- ordered Sn0.8Ge0.2S0.2Se1.8 (space group Cm), sheet, 2 layers: rVV10 (remark: doubtful) ionization potential 5.99 eV
- Hf3IrAu2Al3 (space group P-62m): hybrid DFT (HSE06) (remark: doubtful: it includes the strain energy of another functional's geometry) formation energy per atom -0.83 eV/atom
- ordered SrPbSi0.5Ge0.5 (space group Pmn2_1): EV93 density of states within about 0.4 eV of the Fermi energy 0.528 states/eV per atom
- B4PAsSb2 (space group I-42m), neutral V_Sb, 32-atom cell, from the pure elements: MS0 (remark: doubtful: it includes the strain energy of another functional's geometry) E_form 4.58 eV
- Au3Cu2Ge (space group P4/mmm), As substituting for Ge, 1 in 4: DFT (r2SCAN) lattice parameter along the a axis 3.150 Å, lattice parameter c 9.528 Å, mean distance between the dopant and its 14 nearest neighbours 3.019 Å, relative variation of the volume per atom 0.283 %
- Ni4ZrP2 (space group P4_2/mnm), neutral V_Ni, 28-atom cell, from the pure elements: BEEF-vdW (remark: doubtful: it includes the strain energy of another functional's geometry) E_form 1.00 eV
- ZrHf2S4Se2 (space group C2): HSEsol calculated smallest valence-to-conduction band gap at the same k-point 2.124 eV, directional harmonic mean hole mass ⟨1/mh*⟩⁻¹ 0.421 mₑ
- Pd3Ni2Fe3 (space group Cmmm): DFT-PBEsol E_mix (ref. Fe3Pd5 and Fe3Ni5, both Cmmm) 28.40 meV/atom
- AlCu2Ni (space group P4/mmm): r²SCAN+rVV10 density of states within about 0.4 eV of the Fermi energy 0.398 states/eV per atom
- Rh8Nb (space group I4/mmm): r²SCAN+SOC formation energy per atom -0.24 eV/atom
- ScMg7 (space group Fm-3m), neutral Mg_i, 64-atom cell, Sc-rich: hybrid DFT (HSE06) (remark: doubtful: it includes the strain energy of another functional's geometry) E_form 1.58 eV
- AlGaInScAs4 (space group Pm): SevenNet-l3i5 (machine-learned potential) formation energy per atom -0.46 eV/atom
- BiAg4Mg4Sb3 (space group I4mm): OFR2 (remark: doubtful: it includes the strain energy of another functional's geometry) formation energy per atom -0.18 eV/atom
- Ag2Pd7(11-20) surface (space group P-31m), 9.6 Å film: SevenNet-l3i5 (machine-learned potential) surface energy σ 1.29 J/m^2
- WHfMn2O8(010) surface (space group Cmmm), 3.5 Å film: HSEsol (remark: not the ground state) maximum site-projected spin moment 3.485 μ_B
- Ca4H3F5 (space group Pm): DD-RSH-CAM calculated bandgap 7.72 eV
- RhMg2 (space group I4/mmm): DFT-PBEsol volume 16.8 Å3/atom
- SrLiP(11-20) surface (space group P6_3/mmc), 10.9 Å film: AM05 E_vac − E_CBM 1.96 eV
- Y3GeTe2 (space group C2/m), Sc_Y (site 2 of 2), 1 in 18: HSEsol density of states within about 0.4 eV of the Fermi energy 0.290 states/eV per atom
- Al4NiRh2(10-11) surface (space group R-3m), 14.1 Å film: TM calculated bandgap 0.00 eV
- orthorhombic LuLaO3: hybrid DFT (HSE06) 50th-percentile optical transition energy 10.75 eV
- GaMn2Ta (space group P4/mmm), vanadium on the Ta site, 1 in 8: DFT (r2SCAN) (remark: doubtful) substitutional energy -0.37 eV
- L21 AlRh2Mn: MVS density of states within about 0.2 eV of the Fermi energy 0.552 states/eV per atom, ⟨vF⟩ 3.689 10⁵ m/s, degree of spin polarisation around EF 49.17 %, maximum site-projected spin moment 3.811 μ_B
- Pt4Ru5(001) surface (space group I4/mmm), 5.7 Å film: hybrid DFT (HSE06) calculated bandgap 0.00 eV
- IrTi2Ge2 (space group P4/mnc): hybrid DFT (HSE06) calculated bandgap 0.00 eV
- TmNaS2O8(010) surface (space group P2_1/m), 6.9 Å film: DFT-PBEsol E_vac − E_CBM 6.75 eV
- rock-salt ScN (space group Fm-3m), Re substituting for Sc, 1 in 16: DFT (r2SCAN) lattice parameter along the a axis 4.473 Å, mean distance between the dopant and its 6 nearest neighbours 2.193 Å, relative variation of the volume per atom -1.642 %
- α-VLi7N4, neutral Vac_V, 48-atom cell: mBEEF M_tot per cell 5 μ_B, maximum site-projected spin moment 0.666 μ_B
- Zn2Hg3Mg2Te7 (space group P1), Ga_Zn (site 1 of 2), 1 in 4: hybrid DFT (HSE06) calculated largest gap near EF 0.897 eV, calculated highest occupied to lowest unoccupied eigenvalue gap 0.000 eV
- L12 TiAl3 (space group Pm-3m), Sn substituting for Al, 1 in 24: MS-PBEl (remark: doubtful: it includes the strain energy of another functional's geometry) substitutional energy 0.89 eV
- Zr3Y5N8 (space group R-3m): DFT (r2SCAN) lattice parameter along the a axis 6.719 Å, lattice parameter c 16.55 Å
- ordered Mg0.4Cd0.4Hg0.2Se0.2Te0.8 (space group C2): DFT (r2SCAN) formation energy per atom -0.74 eV/atom